Computed values

Within r²SCAN+D3(BJ), romarchite (stannous oxide) is found to have a cell length a of 3.799 angstrom and a unit-cell parameter c of 4.765 angstrom. In the lab, SnO (P4/nmm) shows a = 3.799, c = 4.841 Å (tetragonal, PbO type, X-ray powder diffraction). Within PBE+D3(BJ), a sheet of trigonal vanadium(IV) selenide [P-3m1] (3L) is found to have an energy of cleavage of 0.62 J m⁻². Within r2SCAN meta-GGA, monoclinic LuScY2O6 [Cm] is found to have a volume of 14.1 Å3/atom. Within DFT-LDA, a (10-10) film of PtCrSb2 (around 7 angstroms thick, outermost antimony swapped out for bismuth) is found to have a workfunction of 4.42 eV. rhombohedral ScGaO3 [R32] was studied in r2SCAN meta-GGA, where its CBM effective mass equals 0.50 m_0. A (010) slab of orthorhombic chromium monoarsenide [Pnma] (5.4 Å thick) was studied in r2SCAN meta-GGA, where its density of states N(E) averaged over approximately EF ± 0.4 eV equals 0.392 states/eV per atom, its spin polarization P close to the Fermi level equals 73.31 % and its largest on-site spin moment equals 3.170 Bohr magnetons. A (111) slab of gray tin (elemental tin) (7.5 Å film with H-terminated surfaces) was studied in DFT (PBE), where its valence band maximum below the vacuum level equals 4.50 eV. Within PBE+D3(BJ), a sheet of monoclinic Hf2PS2Cl [Pm] (2L) is found to have a ⟨dNN⟩ of 2.533 angstrom, a thickness d from the bottommost to the topmost atom of 8.789 angstrom and an average interlayer spacing of 5.783 angstrom. Within AM05, a Lu atom occupying a La lattice site (LuLa) in rhombohedral RbLaS2 [R-3m] (sublattice concentration 1/7) (remark: doubtful: it includes the strain energy of another functional's geometry) is found to have a substitution energy E_sub of 0.47 eV. A (110) slab of monoclinic CoAuSb4 [P2/m] (12.7 Å thick) was studied in DFT (PBE), where its workfunction equals 4.53 eV. The neutral Ru vacancy (VRu) in tetragonal NbRu2Al [P4/mmm] (relative to the pure elements, supercell of 32 atoms) was studied in MACE-MPA-0 (machine-learned potential), where its formation enthalpy equals 2.21 eV. Within PET-OMat-S+D3(BJ) (machine-learned potential), Al3GaSb2Bi2 [C2] is found to have a GH of 26.78 GPa, a modulus of elasticity (Hill average) of 67.51 GPa, a maximum zone-centre phonon frequency ω_max of the modelled cell of 322.5 1/cm and a ΔE_mix vs. I-42d Ga2SbBi and I-42d Al2SbBi of 3.083 meV atom⁻¹. A Pb atom occupying a Bi lattice site (PbBi) (7-fold site) in triclinic MnBi2Se4 [P-1] (sublattice concentration 1/8) was studied in r2SCAN meta-GGA (remark: not the ground state), where its substitution energy E_sub equals -0.16 eV. A (001) film of CaMoO4 (about 8 Å thick, with Se for the outermost O) was studied in DFT-LDA, where its CBM depth below vacuum equals 5.01 eV. Within PET-OMat-S (machine-learned potential), Ag2As2S3TeSe2 [Cm] (remark: doubtful: the cell and its end members may not have kept one structure) is found to have a ΔE_mix vs. Cm Ag2As2S3Te3 and Cm Ag2As2S3Se3 of 2.287 meV atom⁻¹. A (110) slab of fluorite cadmium(II) fluoride [Fm-3m] (15.2 Å thick) was studied in r²SCAN+D3(BJ), where its surface energy equals 0.82 J m⁻².